Q: What does DD-PBE0 on HSE06 geometries give for a nitrogen–aluminum defect pair (N_O–Al_Ga) in InGaZnO4 (space group P2/m, No. 10) (Ga and Zn ordered in rows, charge +2, spin 1/2, on the O site with 2 Ga and 2 Zn at a mean 1.99 Å, about Cs symmetry, nucleus: N with 1 O at 1.37 Å, 1 Al at 1.85 Å and 2 Zn at 2.11 to 2.12 Å, part of the defect and with the most spin)?
A: The isotropic hyperfine parameter A_iso of ¹⁴N is 17.6 MHz, the dipolar hyperfine coupling T of ¹⁴N (A∥ = A_iso + 2T) is 28.2 MHz, the e²Qq/h (¹⁴N) is -6.44 MHz and the Voronoi atomic spin population ρ is 0.520 electrons.

Q: What does r²SCAN+rVV10 give for Ni single atom + V_S(top) in free-standing 1T-TiS2 monolayer (at the saddle point for penetration through the sheet)?
A: The energy penalty for distorting the sheet is 2.17 eV.

Q: What does rev-vdW-DF2 give for Mo(PF3)6(ads) → Mo(PF3)5(ads) + PF3(ads) on hexagonal MoSi2(10-11) (Si termination)?
A: The stretched Mo-P bond length in the TS geometry (bond breaking) is 3.77 angstrom, the absolute value of the transition-state imaginary frequency, frozen slab is 37 cm^-1, the Q_ads^TS (Bader, net) is -0.20 e and the ZPE(TS) − ZPE(reactant state) is -0.05 eV.

Q: What does PBEsol ΔSCF on HSE06 geometries give for a Hf atom (bonded to 6 O at 1.98 to 2.43 Å and 1 F at 2.29 Å; bonded to the added F; 2.2 Å into the amorphous HfO2 from the interface) at an O vacancy with added 2 F (charge 0; 0.8 Å into the amorphous HfO2 from the interface) in a stack of all-amorphous HfO2-on-InGaZnO4 stack (remark: atoms' shifts narrowly missed their lab check; one small model of the interface; includes a wider rearrangement of the stack; atoms move off their sites; the frozen core made Hf's shifts 21% too large in test molecules)?
A: The Hf 4f binding energy shift relative to the average inside the defect-free amorphous HfO2 is -0.16 eV, the initial-state Hf 4f CLS vs. the mean line of the defect-free a-HfO2 interior is -0.23 eV and the core-hole screening part of the hafnium 4f XPS peak shift from the mean position inside the defect-free amorphous HfO2 layer is 0.07 eV.

Task: estimate the DFT-HSE06 result for Ge on Ga's site next to a vacancy of Ga in β-Ga2O3 (space group C2/m) (charge 0, spin 1, on the Ga site with 4 O at a mean 1.84 Å and the Ga site with 4 O at a mean 1.84 Å, about C2h symmetry, nucleus: Ga with 6 O at 1.92 to 2.08 Å, 1.98 Å from the atom with the most spin, mean of 4 alike) (remark: the isotropic part lacks core polarization).
Answer: Fermi contact term for ⁶⁹Ga -42.8 MHz and Ga-69 dipolar hyperfine constant A_dip (A∥ = A_iso + 2A_dip) -0.23 MHz

Q: What does ωB97M-V/C-PCM//B3LYP-D4 give for the aqueous cleavage of the Si-O bond of Si(OPO(OH)2)(OSiH3)2-OSiH3 (a cluster model of SiO2) by H3PO4 (3 additional explicit water molecules, 1 M etchant, associative mechanism) (remark: this method missed its lab check)?
A: The Gibbs free energy barrier at 25 °C (largest rise from the reactants or any preceding minimum) is 32.1 kJ mol⁻¹ and the log10 of the pseudo-first-order Eyring rate constant per bond in s⁻¹ at 25 °C and 1 mol/L etchant is 7.2.

Task: estimate the DFT-HSE06 result for a vacancy–carbon defect pair (V_O–C_O) in alpha-Al2O3 (charge +1, spin 1/2, about C1 symmetry, nucleus: Al with 4 O at 1.77 to 2.03 Å and 1 C at 1.87 Å, 1.87 Å from the atom with the most spin) (remark: the isotropic part lacks core polarization).
Answer: principal ²⁷Al hyperfine coupling of smallest magnitude -25.1 MHz, ²⁷Al principal hyperfine constant A_ii (middle in magnitude) -33.1 MHz and aluminum-27 A-tensor principal value with the largest magnitude -34.3 MHz

Q: What does B2GP-PLYP-D3(BJ)//ωB97X-D3(BJ) give for the process e⁻ + ZnH(CF3) → ZnH⁻ + CF3 (DEA, gas phase) (remark: not checked against measurements)?
A: The thermodynamic threshold energy at 0 K is 2.37 eV.

Task: estimate the optB88-vdW//rev-vdW-DF2 result for the reaction 19/6 NiAl(s) + NiCl2(g) → 5/6 Ni5Al3(s) + 1/3 [AlCl3]2(g) (remark: this method missed its lab check, putting depositions too far uphill).
Answer: reaction energy without zero-point or thermal corrections -3.54 eV, Gibbs reaction energy at 200 °C, all gases at 1 bar each -2.88 eV, Gibbs reaction energy at 300 °C, all gases at 1 bar each -2.75 eV and Gibbs reaction energy at 400 °C, all gases at 1 bar each -2.62 eV

Task: estimate the HSE06 ΔSCF on r²SCAN+rVV10 geometries result for an N atom (bonded to 2 C and Y; one of 6 alike) of gaseous tris(N,N'-diisopropylformamidinato)yttrium (Y(iPr-fmd)3) (isolated molecule) (remark: its lab check passed, but lacked some of these elements).
Answer: vacuum-referenced N 1s core-level binding energy calibrated against one experimental peak 402.73 eV and E_B(N 1s) − E_B(N 1s of N bonded to 3 H in gas-phase NH3) -2.79 eV

Task: estimate the r²SCAN ΔSCF on r²SCAN+rVV10 geometries result for a C atom (bonded to H and 2 C) of intact adsorbed acetylacetone (enol) on clean m-ZrO2(-111) (adsorbate coverage of 0.75 per nm²) (remark: its lab check passed, but had no case like this; at best metastable, as a reacted form is lower).
Answer: C 1s core-level binding energy (CLBE, from the surface's pre-adsorption vacuum level, aligned to one measured peak) 288.65 eV

Task: estimate the ωB97X-D3(BJ) result for gaseous W(CO)4(PF3)⁺ (doublet, cation of: tetracarbonyl(trifluorophosphine)tungsten).
Answer: W Hirshfeld charge 0.26 e, minimum Hirshfeld fragment charge of one carbonyl ligand 0.10 e, maximum Hirshfeld partial charge among the CO ligands 0.14 e, q_Hirshfeld(PF3) 0.23 e, Hirshfeld spin population on the W atom 0.68 and min. Hirshfeld spin on one CO ligand 0.04

Q: What does LAK + Boltzmann transport with a constant mean free path give for cubic Laves phase LaRh2 (r2SCAN-relaxed structure) (remark: the same calculation in r2SCAN missed its lab check)?
A: The normal Hall coefficient at 295 K (low field, negative for n-type conduction) is 2.54 ×10⁻¹⁰ m³/C.

Task: estimate the RPBE//PBE0-D3(BJ) result for the gas-phase reaction CH2NCCH → CH2N + CHC (remark: not checked against measurements).
Answer: molar enthalpy of reaction at 298 K 435.2 kJ mol⁻¹

Task: estimate the ωB97M(2)//PBE0-D3(BJ) result for the gas-phase reaction Zr(MeCp)2Me(OMe) + NH3 → Zr(MeCp)2(NH2)(OMe) + CH4 (remark: not checked against measurements).
Answer: reaction enthalpy change, ΔH_rxn (298 K) -89.8 kJ mol⁻¹

Task: estimate the r²SCAN on r²SCAN+rVV10 geometries result for one NH3 molecule in organosilicate glass (SiCOH) with one methyl group to three Si (modelled as Si30C10O55H30) (at one cell's bottleneck, centred 2.13 Å from the nearest atom of the undisturbed glass, closest contact H to O 1.85 Å) (remark: not checked against measurements; the glass is a bond-switching model; what the saddle joins is unconfirmed; a lower path may be missing; the top is approximate, as no saddle converged).
Answer: overall permeation barrier along the optimal minimum-energy path (MEP) through the glass, referenced to the isolated gas species 0.31 eV and diffusion barrier (highest point on the lowest-barrier path through the glass, relative to the lowest-energy site) 0.58 eV

Task: estimate the r²SCAN+rVV10 result for a short-circuited MoSi2(001)/Hf0.5Zr0.5O2(001)/MoSi2(001) capacitor with a ferroelectric Pca2_1 film and Si-terminated electrodes (8 cation planes thick, ordered alloy, tetragonal MoSi2 strained to fit the film, abrupt single-domain model, polarization counted from cubic fluorite, planes counted from the interface that the polarization points away from) (remark: not checked against measurements).
Answer: cation ⟨q_Bader⟩ in cation layer 1 2.55 e, cation ⟨q_Bader⟩ in cation layer 2 2.67 e, cation ⟨q_Bader⟩ in cation layer 3 2.67 e, cation ⟨q_Bader⟩ in cation layer 4 2.67 e, cation ⟨q_Bader⟩ in cation layer 5 2.67 e and cation ⟨q_Bader⟩ in cation layer 6 2.67 e

Q: What does r²SCAN+rVV10//rev-vdW-DF2 give for CH3C(CH2)(CH3)N(ads) → CH3C(CH2)CH3(ads) + N(ads) on the Mo(111) surface (remark: not checked against measurements)?
A: The reaction energy E_rxn, non-interacting separate adsorbates is -0.61 eV.

Task: estimate the HSE06 ΔSCF on r²SCAN+rVV10 geometries result for a C atom (bonded to 3 F and C; one of 2 alike) of intact adsorbed hexafluoroacetylacetone (enol) on F-terminated m-HfO2(-111) (18.3 F nm⁻²) (adsorbate coverage of 0.76 per nm²) (remark: not checked against measurements; the surface is metastable, as it has a lower form; a bond of the surface opens).
Answer: C 1s core-level shift (CLS) referenced to C in gas-phase hfacH bound to 3 F and C with bond lengths to heavy atoms of 1.32, 1.34, 1.35 and 1.54 Å -0.07 eV

Q: What does transition-state theory on RPBE//r²SCAN+rVV10 give for the reaction H(g) + Cl* → HCl(g) (abstraction by a radical) at a surface Si atom on Cl-covered Si(001)-2×1, strained by −3.0% in its plane (2.22 nm² cell) (remark: r2SCAN+rVV10 missed its lab check on barriers)?
A: The log10 of the rate in s⁻¹ per unoccupied site for gas-phase reactant at 1 Torr crossing the barrier at 400 °C is 4.0, the log10 of the rate in s⁻¹ per unoccupied site for gas-phase reactant at 1 Torr crossing the barrier at 600 °C is 4.5, the log10 of the rate in s⁻¹ per unoccupied site for gas-phase reactant at 1 Torr crossing the barrier at 800 °C is 4.8 and the log10 of the rate in s⁻¹ per unoccupied site for gas-phase reactant at 1 Torr crossing the barrier at 1000 °C is 5.0.

Task: estimate the PBE0-D3(BJ) result for gaseous PMe2(OtBu).
Answer: coordination bond length P-C, central atom to ligand 1.828 angstrom, coordination bond length P-O, central atom to ligand 1.654 angstrom, intrinsic atomic orbital (IAO) charge of the central P atom 0.80 e and atoms-in-molecules (AIM) charge of the central P atom 1.82 e

Task: estimate the transition-state theory on r²SCAN+rVV10 result for the reaction O-H* + Mo(NtBu)2(NMe2)2 → O-Mo(NtBu)2(NMe2)* + HNMe2 (Mo(NtBu)2(NMe2)2 = bis(tert-butylimido)bis(dimethylamido)molybdenum) on β-Si3N4(0001) with 6.0 OH/nm² and 6.0 NH/nm² (in-plane cell area 1.50 nm², pressure of the gas 10 Pa) (remark: this method missed its lab check on sticking probabilities; a lower path may exist; the saddle may be that of another motion; the slab has a lower form).
Answer: common logarithm of the net per-site reaction rate in s⁻¹ at 150 °C, competition from other reactions ignored 4.1, common logarithm of the net per-site reaction rate in s⁻¹ at 250 °C, competition from other reactions ignored 3.8, common logarithm of the net per-site reaction rate in s⁻¹ at 350 °C, competition from other reactions ignored 2.8 and common logarithm of the net per-site reaction rate in s⁻¹ at 450 °C, competition from other reactions ignored 1.8

Q: What does rev-vdW-DF2 give for the band of the antisymmetric Hf-N stretch of N bonded to two C and Hf (mixed with the rock of CH3 bonded to N; one mode per cell) at the reacting site after the step N-H* + Hf(NMe2)4 → N-Hf(NMe2)3* + HNMe2 on AlN(10-10) passivated with one NH2 group on every outermost Al and one H atom on every outermost N (cell area 0.9 nm²) (remark: not checked against measurements; the product may have lower forms; less sure, as it couples to atoms that were held)?
A: The infrared intensity per cell for polarization perpendicular to the surface is 0.0 km/mol.

Task: estimate the PBEsol (partly with r²SCAN force constants) + T-matrix and Boltzmann transport result for a substitutional bismuth impurity at the indium site (Bi_In) in zinc-blende InP (uncharged defects, concentration 1×10^20 cm^-3) (remark: the same calculation in r2SCAN missed its lab check; from a small supercell, whose images affect the defect strongly).
Answer: average phonon-defect scattering rate at 0.5 THz due to force-constant changes only 0.30 ns⁻¹, average phonon-defect scattering rate at 1 THz due to force-constant changes only 9.5 ns⁻¹, average phonon-defect scattering rate at 1.5 THz due to force-constant changes only 87 ns⁻¹, average phonon-defect scattering rate at 2 THz due to force-constant changes only 32 ns⁻¹ and average phonon-defect scattering rate at 3 THz due to force-constant changes only 1.8 ns⁻¹

Q: What does r²SCAN+rVV10 give for the reaction H(g) → H(surface) on NiAl (110) surface, bare before adsorption, with 8.7 × 10¹⁴ H atoms/cm² adsorbed (0.92 nm² surface cell) (remark: this method missed its lab check)?
A: The integral reaction energy at this coverage, averaged from zero coverage is -2.70 eV.

Task: estimate the DFT-r2SCAN result for P-doped SnO2 (P42/mnm, 6.25% of Sn sites substituted, 1.7×10²¹ cm⁻³) (neutral dopants in a periodic supercell, undoped r2SCAN lattice parameters, without SOC) (remark: not checked against measurements).
Answer: impurity potential seen by electrons 1.90 eV from E_C at a crystal momentum transfer of 0.82 Å⁻¹ (rms matrix element × V_cell) 8 eV Å³

Task: estimate the rev-vdW-DF2 result for the dissociation of adsorbed CHCHCCH into adsorbed CHCHCC and H on the Co/Si-terminated CoSi2(110) surface (remark: this method missed its lab check).
Answer: activation energy from the adsorbed reactant 1.75 eV

Task: estimate the DFT-r2SCAN result for LiRhAl2 (space group Fm-3m) (remark: not checked against measurements).
Answer: open Fermi surface sheets as a percentage of total Fermi surface area 86 % and fraction of the total Fermi surface area in closed hole pockets 14 %

Q: What does DFT-HSE06 give for a substitutional yttrium impurity at the aluminum site (Y_Al) in B3 AlSb (remark: this charge state isn't settled)?
A: The distance between Y and its nearest neighbor Sb in the +1 charge state is 2.93 angstrom, the off-center displacement of Y (charge state +1) is 0.79 angstrom, the distance between Y and its nearest neighbor Sb in the 0 charge state is 2.90 angstrom and the off-center displacement of Y (charge state 0) is 1.95 angstrom.

Task: estimate the r²SCAN on HSE06 geometries result for Sb on Ga's site in wurtzite GaN (space group P63mc) (charge +1, spin 1/2, about C3v symmetry, nucleus: Ga with 4 N at 1.95 Å, 3.05 Å from the atom with the most spin).
Answer: nuclear quadrupole coupling constant (NQCC) of gallium-69 1.60 MHz and Voronoi atomic spin population ρ 0.002 electrons

Task: estimate the PBE0-D3(BJ)//ωB97X-D3(BJ) result for the gas-phase dissociative ionization e⁻ + HfF4(OMe2) → HfF3(OMe2) + F⁺ + 2 e⁻ (remark: not checked against measurements).
Answer: thermodynamic threshold energy at 0 K 24.28 eV

Q: What does DFT-r2SCAN give for vacancy-compensated Bi-doped ZrO2 in the antipolar Pbca structure, 18.8% Bi on cation sites, 4.69% V_O on O sites (zero external stress, random alloy modelled by one Zr26Bi6O61 SQS) (remark: not checked against measurements)?
A: The shortest axis of the pseudocubic unit cell is 5.095 angstrom, the median of the three pseudocubic lattice parameters is 5.194 angstrom and the largest of the three pseudocubic cell lengths is 5.353 angstrom.